Calculated properties

formula  case  method  remark  electron-impact TICS at 12 eV [Å²]  electron-impact TICS at 15 eV [Å²]  electron-impact TICS at 20 eV [Å²]  electron-impact TICS at 30 eV [Å²]  electron-impact TICS at 50 eV [Å²]  electron-impact TICS at 70 eV [Å²]
gaseous Ti(vinyl)Cl3  name: trichloro(vinyl)titanium  binary-encounter-Bethe (BEB) theory on G0W0 levels//ωB97X-D3(BJ)  not checked against measurements  0.251  2.64  7.18  13.2  17.9  18.7